Calculated properties

the tetragonal polymorph of Hf0.5Zr0.5O2 (P42/nmc) with titanium replacing 6.25% of the host cations (film constrained in plane to the (001) net of the polar phase, biaxially strained by +1%, own lowest-energy orientation, alloy modeled by one Hf15Zr15Ti2O64 SQS) was studied in r2SCAN+rVV10 (remark: this method missed its lab check; the tetragonal cell is distorted, and is tetragonal only on average), where its film energy relative to the polar orthorhombic phase (Pca2_1) film equals 34.0 meV per formula unit. antipolar orthorhombic (Pbca) HfO2 (clamped to the polar phase's (101) plane at -3% biaxial strain, in its own lowest orientation) was studied in r2SCAN+rVV10 (remark: not checked against measurements), where its film energy relative to the polar orthorhombic phase (Pca2_1) film equals -34.8 meV per formula unit. Within PBEsol, non-polar orthorhombic (Pbcn) HfO2 with Si on 6.25% of the cation sites (clamped to the polar phase's (001) plane at -3% biaxial strain, in its own lowest orientation, one quasi-random Hf30Si2O64 cell) (remark: not checked against measurements) is found to have a film energy relative to the polar orthorhombic phase (Pca2_1) film of -40.1 meV per formula unit. Within PBEsol, Pca2₁ HfO2 with 3.12% Ca on cation sites, compensated by vacancies on 1.56% of O sites (film constrained in plane to the (001) net of the polar phase, biaxially strained by -3%, own lowest-energy orientation, alloy modeled by one Hf31CaO63 SQS) (remark: not checked against measurements) is found to have a film energy relative to the polar orthorhombic phase (Pca2_1) film of -60.8 meV per formula unit. scandium-doped tetragonal Hf0.5Zr0.5O2 (space group P42/nmc) with Sc on 6.25% of its cation sites and compensating vacancies on 1.56% of its O sites (film constrained in plane to the (111) net of the polar phase, biaxially strained by 0%, own lowest-energy orientation, alloy modeled by one Hf15Zr15Sc2O63 SQS) was studied in r2SCAN (remark: the same calculation in r2SCAN+rVV10 missed its lab check), where its film energy relative to the polar orthorhombic phase (Pca2_1) film equals 38.5 meV per formula unit. tetragonal (P42/nmc) HfO2 with Al on 6.25% of the cation sites and compensating vacancies on 1.56% of the O sites (clamped to the polar phase's (001) plane at +1% biaxial strain, in its own lowest orientation, one quasi-random Hf30Al2O63 cell) was studied in r2SCAN (remark: the same calculation in r2SCAN+rVV10 missed its lab check; the tetragonal cell is distorted, and is tetragonal only on average), where its film energy relative to the polar orthorhombic phase (Pca2_1) film equals 22.6 meV per formula unit. Within PBEsol, the tetragonal polymorph of ZrO2 (P42/nmc) with germanium replacing 6.25% of the host cations (film constrained in plane to the (111) net of the polar phase, biaxially strained by -2%, own lowest-energy orientation, alloy modeled by one Zr30Ge2O64 SQS) (remark: the same calculation in r2SCAN+rVV10 missed its lab check) is found to have a film energy relative to the polar orthorhombic phase (Pca2_1) film of -40.5 meV per formula unit.